| Formula | System | Method | Remark | Result |
|---|---|---|---|---|
| oxygen at an interstitial site near the junction of orthorhombic-phase Hf<sub>0.5</sub>Zr<sub>0.5</sub>O<sub>2</sub>(100) and amorphous Al<sub>2</sub>O<sub>3</sub> | 4.7 Å into the orthorhombic Hf0.5Zr0.5O2 from interface 2, bonded to 1 Hf + 2 Zr at charge 0, bonded to 2 Hf + 2 Zr at charge -2 | HISS | one site in one model; a metastable level in HSE06; the defect moves or rebonds away from this site; its depth differs with its charge; the same calculation in HSE06 missed its lab check | ε(0/-1) − E<sub>VBM</sub> (orthorhombic Hf<sub>0.5</sub>Zr<sub>0.5</sub>O<sub>2</sub>) 3.49 eV; ε(-1/-2) − E<sub>VBM</sub> (orthorhombic Hf<sub>0.5</sub>Zr<sub>0.5</sub>O<sub>2</sub>) 2.27 eV |
| O vacancy with 2 N in place of 2 O beside it near the interface of orthorhombic Hf0.5Zr0.5O2(100) on amorphous SiO2 | 0.7 Å beyond interface 1, inside orthorhombic Hf<sub>0.5</sub>Zr<sub>0.5</sub>O<sub>2</sub> | HSE06 | one site in one model; involves a charge at which two N have bonded as N2 or its anion; the defect moves or rebonds away from this site; includes a wider rearrangement of the stack; this method missed its lab check | ε(+4/+3) − E<sub>VBM</sub> (orthorhombic Hf<sub>0.5</sub>Zr<sub>0.5</sub>O<sub>2</sub>) 2.44 eV; ε(+3/0) − E<sub>VBM</sub> (orthorhombic Hf<sub>0.5</sub>Zr<sub>0.5</sub>O<sub>2</sub>) 3.35 eV |